First-principles data

| formula | system | theory | remark | ΔE‡ from the separately adsorbed reactants [eV] |
|---|---|---|---|---|
| MoO2Br2* + Al* → MoO2Br* + AlBr* on Mo(321) predosed to 5.4 Al per nm² | in-plane cell area 1.11 nm² | RPBE//rev-vdW-DF2 | it may split as it lands | 0.28 |
| the reaction Rh(CH2CHCH2)(CO)2* + O* → Rh(CH2CHCH2)(CO)* + CO2* on Rh(111) precovered with 7.9 O per nm² | 1.01 nm² cell | r2SCAN+rVV10//rev-vdW-DF2 | the same calculation in rev-vdW-DF2 missed its lab check on clean surfaces' barriers; the layer rearranges into a higher form than its reference, and a lower one may exist; the search may have missed a lower arrangement of the layer; the slab's lower magnetic state isn't used | 1.48 |
| reaction Ir(C2H4)2(Cp)* + O* → Ir(cyclo[CCHCHCHCH])(C2H4)2* + OH* on Ir(111) precovered with 7.4 O per nm² | in-plane cell area 1.61 nm² | optB88-vdW//rev-vdW-DF2 | the same calculation in rev-vdW-DF2 missed its lab check on clean surfaces' barriers | 0.85 |